First-principles data

compound & space group & method & shear modulus [GPa] & Young's modulus [GPa] & Poisson ratio & density [g/cm³] & hydrostatic bulk modulus [GPa] & universal anisotropy index \\
\hline
Ba4As2P & I-42d & r2SCAN+rVV10 & 14.6 & 38.6 & 0.32 & 5.08 & 35.7 & 0.74 \\